Computed values

According to DFT-HSE06, chalcopyrite CuGaSe2 (I-42d) has a lattice constant a of 5.649 Å, a lattice constant c of 11.11 Å, a density of 5.456 g/cm³, a mean distance to the nearest neighbour of 2.430 Å and a mean distance from Ga to its 4 nearest neighbours of 2.428 Å. In the lab, it shows a = 5.61 Å (chalcopyrite, 300 K) and a density of 5.56 g/cm³ (chalcopyrite).
According to DFT-r2SCAN, Ta (Im-3m) has a lattice constant a of 3.308 Å, a density of 16.60 g/cm³, a mean distance to the nearest neighbour of 2.865 Å and a mean distance from Ta to its 8 nearest neighbours of 2.865 Å. As measured, it has a = 3.3 Å (bcc, bulk) and a density of 16.6 g/cm³ (bulk).